DFT results

Q: What does r2SCAN give for a Ga atom (bonded to 5 O; 3.48 Å from the defect) at an O vacancy holding one H (charge +1; as H on metal; the missing O was bonded to 1 In and 2 Ga; nearest metals Ga at 1.9 Å, Ga at 2.0 Å, In at 2.3 Å, In at 3.3 Å and Ga at 3.5 Å) in amorphous indium gallium oxide with an atomic In:Ga ratio of 1:2 (remark: such values missed their lab check; a learned potential made the glass; the sign means little, as η is near 1)?
A: The ⁷¹Ga QCC (C_Q) is 8.9 MHz and the EFG asymmetry parameter η is 0.99.

Q: What does PBEsol at r2SCAN's lattice give for the hydrogen interstitial (H(i)) in GaAs (charge -1, C3v symmetry, local vibrational mode: the 2nd highest of 2, a bend or wag of H across its bond to Ga, 2-fold degenerate)?
A: The harmonic mode frequency ω (64-site supercell, Brillouin zone sampled at one point) is 714 1/cm.

Q: What does PBEsol give for silicon-vacancy-assisted migration of silicon-site tin in 4H-SiC (path: the lowest for long-range travel within one plane, charge 0) (remark: not checked against measurements)?
A: The diffusion energy barrier is 6.23 eV.

Q: What does PBEsol with a finer k-mesh on r2SCAN+rVV10 geometries give for a tetragonal PbTiO3(001) film (space group P4mm) between two short-circuited SrO-terminated SrRuO3(001) electrodes (17 cation planes thick, ending in TiO2, at -1% biaxial strain, cubic perovskite SrRuO3 strained to fit the film, abrupt single-domain model) (remark: the same calculation in HSE06 missed its lab check; sensitive to spin; carriers spilled into the film in r2SCAN+rVV10, so barriers and fields reflect a pinned band edge, not the interface)?
A: The electron Schottky barrier height with polarization pointing away from the interface is 1.21 eV, the n-type SBH (polarization into the interface) is -0.18 eV, the hole injection barrier at the electrode from which the polarization points away is 0.36 eV and the Φ_p (P pointing toward the interface) is 1.75 eV.

Q: What does optB88-vdW//rev-vdW-DF2 give for adsorbed CH3CNCH3 on Al/Ir-terminated IrAl(110) (remark: the same calculation in rev-vdW-DF2 missed its lab check)?
A: The ΔE_f (vs. CH4(g), NH3(g), H2(g)) is 2.05 eV.

Q: What does harmonic transition-state theory on RPBE//rev-vdW-DF2 give for the RhH(PF3)4 + H → Rh(PF3)4 + H2 reaction with all species adsorbed on Al/Rh-terminated RhAl(110) (remark: the barrier may be too low, as DFT didn't follow the whole path)?
A: The log10 k_fwd (s⁻¹ per site, unit coverages) at 200 °C is 4.8, the log10 k_fwd (s⁻¹ per site, unit coverages) at 300 °C is 6.4, the log10 k_fwd (s⁻¹ per site, unit coverages) at 400 °C is 7.5 and the log10 of the reverse rate coefficient in s⁻¹ per surface site at 300 °C, for unit coverages of the reacting species is 9.8.

Task: estimate the r2SCAN result for a Zn atom (neighbours O at 1.89, 1.93, 2.03, 2.13 and 2.34 Å; nearest metal Ga at 2.86 Å; 4.34 Å from the defect) at interstitial H (charge 0; as H on metal; nearest metals Ga at 1.9 Å, Zn at 2.6 Å, Ga at 2.7 Å, Ga at 2.8 Å and In at 2.9 Å) in a-InGaZnO (In:Ga:Zn = 2:1:1) (remark: a learned potential made the glass; this form is never the stable one in HSE06).
Answer: spin-up minus spin-down s-electron count in the atomic PAW sphere -0.001 electrons, l = 1 projected spin population in the atom's PAW augmentation sphere 0.000 electrons and d contribution to the atomic spin moment inside the PAW sphere 0.006 electrons

Q: What does r2SCAN on HSE06 geometries give for a complex of silicon-site carbon and nitrogen-site oxygen (C(Si)–O(N)) in β-Si3N4 (charge -2, spin 1/2, on the N site with 3 Si at a mean 1.74 Å, about C1 symmetry, nucleus: Si with 4 N at 1.72 to 1.77 Å, 3.04 Å from the atom with the most spin)?
A: The spin-up minus spin-down electron count in the atom's Voronoi cell is 0.025 electrons.

Q: What does r2SCAN give for near-interfacial V_O defect with one H atom added, a-SiO2 on a-InGaZnO4, model #2 (3.4 Å into the amorphous InGaZnO4 from interface 2) (remark: one site in one model; includes a wider rearrangement of the stack; a lower structure may be missing; the passivant doesn't stay bonded at the defect; its depth differs with its charge; not checked against measurements)?
A: The energy released on binding a free H atom, with the Fermi level at the valence-band maximum of amorphous InGaZnO4 is 4.68 eV and the binding energy of H relative to a free H atom (positive if bound), Fermi level at midgap of amorphous InGaZnO4 is 3.93 eV.

Q: What does HSE06 give for the arsenic interstitial (As(i)) in Si (charge 0, spin 1/2, about Cs symmetry, nucleus: Si with 4 Si at 2.36 to 2.39 Å, 3.04 Å from the atom with the most spin, mean of 2 alike)?
A: The spin-up minus spin-down electron count in the atom's Voronoi cell is 0.020 electrons, the site-projected net spin of s character (PAW sphere) is 0.007 electrons, the local p-channel spin population (PAW-sphere projection) is 0.004 electrons and the integrated d spin density inside the atomic PAW sphere is 0.001 electrons.

Q: What does ωB97M-V//ωB97X-D3(BJ) give for the gas-phase dissociation 2-C5F8 → CF3CCCF2CF2 + F (parent molecule: octafluoro-2-pentyne) (remark: not checked against measurements)?
A: The bond dissociation energy (BDE) at 0 K is 5.35 eV.

Q: What does PBEsol with a finer k-mesh on r2SCAN+rVV10 geometries give for a shorted capacitor of tetragonal (P4mm) KNbO3 (001) between Pt(001) electrodes (17 cation planes thick, ending in KO, fcc Pt strained to fit the film, abrupt single-domain model) (remark: the same calculation in r2SCAN+rVV10 missed its lab check; a band edge may be pinned at the Fermi level; includes any change in the interface's bonding)?
A: The n-type SBH difference between polarization states (away from minus toward the electrode) is 0.76 eV.

Task: estimate the ωB97M-V/C-PCM//B3LYP-D4 with no outer waters and a literature proton hydration energy result for the aqueous half-reaction [Fe(CN)6]³⁻ + e⁻ ⇌ [Fe(CN)6]⁴⁻ (ligand, in any protonation state: cyanide) (remark: the same calculation in ωB97M-V/SMD missed its lab check; a species' energy may be somewhat high, as it was relaxed in another filling of its open shell).
Answer: E° vs SHE -0.10 V

Q: What does rev-vdW-DF2 on r2SCAN+rVV10 geometries give for one He atom in GeS2 glass (at one cell's lowest site, centred 3.64 Å from the nearest atom of the undisturbed glass, closest contact He to S 3.65 Å) (remark: not checked against measurements; a learned potential made the glass)?
A: The dissolution energy (referenced to the free gas, negative if favorable) is -0.05 eV.

Q: What does B2GP-PLYP-D3(BJ)//ωB97X-D3(BJ) give for the gas-phase dissociative ionization e⁻ + Mg(OH)(OEt) → Mg(OEt) + OH⁺ + 2 e⁻ (remark: not checked against measurements)?
A: The thermochemical onset at 0 K is 17.52 eV.

Task: estimate the harmonic transition-state theory on r2SCAN+rVV10//rev-vdW-DF2 result for the surface dissociation step CO(ad) → C(ad) + O(ad) on CoAl(110), Al/Co termination (remark: the same calculation in rev-vdW-DF2 missed its lab check on barriers; the slab's lower magnetic state isn't used).
Answer: decadic logarithm of the forward rate coefficient in s⁻¹ at 200 °C -9.0, decadic logarithm of the forward rate coefficient in s⁻¹ at 300 °C -5.3, decadic logarithm of the forward rate coefficient in s⁻¹ at 400 °C -2.8, log10 of the reverse rate coefficient in s⁻¹ per surface site at 300 °C, for unit coverages of the reacting species -1.5 and log10 of the reactive sticking coefficient at 300 °C -0.1

Task: estimate the ωB97M-V//ωB97X-D3(BJ) result for the gas-phase dissociation SiCl2(NHtBu)⁻ → SiCl(NHtBu)⁻ + Cl (remark: not checked against measurements).
Answer: D(0 K) 4.82 eV

Task: estimate the LC-ωPBE-D3(BJ)/SMD//B3LYP-D4 with no outer waters and a literature proton hydration energy result for H⁺ release from aqueous [Ga(C2O4)(H2O)4]⁺ to form dissolved [Ga(C2O4)(OH)(H2O)3] (ligand, in any protonation state: oxalate) (remark: the same calculation in ωB97M-V/SMD missed its lab check; the method's mean absolute error on like measurements is 4.1 log units).
Answer: −log K_a at 25 °C 0.9

Task: estimate the PBE0-D3(BJ)//ωB97X-D3(BJ) result for dissociative electron attachment to gas-phase FeCl(CO)4 yielding Fe(CO)4⁻ + Cl (remark: not checked against measurements).
Answer: thermochemical onset at 0 K 0.89 eV

Q: What does HSE06 on r2SCAN geometries give for a Ga atom (bonded to 4 O at 1.82 to 1.86 Å) (the lower in coupling of 2 such) in amorphous Ga-Zn oxide (Ga:Zn = 5:1) (defect-free, quenched sample 2) (remark: such values missed their lab check; a learned potential made the glass; the sign means little, as η is near 1)?
A: The ⁷¹Ga QCC (C_Q) is -14.4 MHz.

Task: estimate the HSE06-D3(BJ)//r2SCAN+rVV10 result for the reaction MoO2Cl* + H2 → MoHO2* + HCl on amorphous WO3 with 4.1 OH per nm² (a model of tungsten's native oxide), carrying the product of O-H* + MoO2Cl2 → O-MoO2Cl* + HCl (1.46 nm² cell) (remark: not checked against measurements; one patch of a glass that a learned potential made; the precursor's own reaction is doubtful).
Answer: reaction energy to the adsorbed products, relative to the separated reactants 0.90 eV, reaction energy from the separated reactants to the separated products 1.20 eV, ΔE_r for non-interacting reactants going to non-interacting products, with the surface annealed 1.05 eV and by-product desorption energy 0.31 eV

Task: estimate the a collision-limit estimate on r2SCAN-D4//PBE0-D3(BJ) result for the gas-phase reaction ZrCp(OEt)3 → ZrCp(OEt)2 + OEt (remark: not checked against measurements).
Answer: log10 of the upper-bound first-order rate constant (s⁻¹) in the high-pressure limit at 200 °C -26.5, log10 of the upper-bound first-order rate constant (s⁻¹) in the high-pressure limit at 300 °C -18.3 and log10 of the upper-bound first-order rate constant (s⁻¹) in the high-pressure limit at 400 °C -12.5

Q: What does rev-vdW-DF2 give for the reaction Ru(EtCp)* → Ru* + (EtCp)* on Ru(10-15) (remark: this method missed its lab check)?
A: The energy barrier for the surface reaction from the adsorbed initial state is 1.02 eV.

Task: estimate the transition-state theory on r2SCAN+rVV10 result for the reaction O-H* + Ru(EtCp)(NC4H4) → O-Ru(EtCp)* + pyrrole (Ru(EtCp)(NC4H4) = (ethylcyclopentadienyl)(pyrrolyl)ruthenium) on amorphous SiO2 surface with an OH density of 4.1 nm⁻² (1.45 nm² cell, gas at 10 Pa) (remark: this method missed its lab check on sticking probabilities; a lower path may exist; one patch of a glass that a learned potential made; the slab has a lower form).
Answer: Arrhenius parameter E_a for the rate constant from the adsorbed state at 250 °C 1.02 eV, base-10 logarithm of the Arrhenius A factor for reaction from the adsorbed precursor state in s⁻¹ at 250 °C 12.6, log10(k/s⁻¹) from the adsorbed state at 250 °C 2.8, log10(k_−1/s⁻¹) for the reverse step at 250 °C 9.5 and log10 of the reaction probability at 250 °C -5.8

Task: estimate the r2SCAN+rVV10 result for perovskite SrTiO3 with 1 In for Ti and 1 Ta for Ti in 8 formula units (lowest arrangement found, stress-free, space group P1, pseudocubic axes a ≤ b ≤ c) (remark: not checked against measurements; functionals give different space groups; omits the quantum motion that keeps real SrTiO3 non-polar; includes local shifts around the defects).
Answer: average polar shift of Ti in the a direction 0.022 Å, average Ti polar off-centering along b 0.028 Å and polar displacement parallel to c averaged over titanium sites 0.102 Å

Task: estimate the ωB97M-V//ωB97X-D3(BJ) result for the electron-induced dipolar dissociation of gaseous SiHClBr2 into H⁻ and SiClBr2⁺ (remark: not checked against measurements).
Answer: thermochemical onset at 0 K 10.65 eV

Task: estimate the r2SCAN result for an oxygen vacancy close to the interface between amorphous Al2O3 and (-201) β-Ga2O3 (3.3 Å into the β-Ga2O3 from interface 1, total charge +1, reaction: H in the O vacancy → the vacancy + H on a nearby anion) (remark: one path at one site in one model; not checked against measurements).
Answer: forward energy barrier 2.43 eV

Q: What does ωB97M(2)//PBE0-D3(BJ) give for the gas-phase reaction NbI2 → NbI + I (remark: not checked against measurements)?
A: The reaction enthalpy for bond cleavage at 298 K is 356.6 kJ mol⁻¹.

Task: estimate the ωB97M-V//ωB97X-D3(BJ) result for gas-phase SCl homolysis to S and Cl (remark: not checked against measurements).
Answer: bond dissociation energy (BDE) at 0 K 3.01 eV

Q: What does r2SCAN+rVV10 give for the removal of one surface atom as IrF(g) on F-covered Ir(111) at a coverage of 1.3 F atoms/nm², starting from the clean surface (0.76 nm² cell) (remark: not checked against measurements; an upper bound)?
A: The removal energy at the easiest site found, with any ligands taken from the surface is 8.72 eV.

Q: What does r2SCAN+rVV10 give for BuPO3H2 adsorbed on W(110), with half a layer of O in threefold hollows (2×1) (coverage 0.59 per nm², intact)?
A: The adsorption-induced deformation energy of the surface is 0.19 eV, the E(adsorbate in adsorbed geometry) − E(relaxed free adsorbate) is 0.55 eV, the interaction energy of adsorbate and substrate frozen in their adsorbed geometries is -2.95 eV and the dispersion component of the adsorption energy from the nonlocal correlation functional is -0.71 eV.

Q: What does scalar-relativistic ωB97M-V give for an isolated pair of neutral H and Sr atoms (lowest electronic state found, head-on collision, by centre-of-mass energy) (remark: not checked against measurements)?
A: The closest-approach distance at 1000 eV is 0.1773 Å and the closest-approach distance at 3000 eV is 0.0933 Å.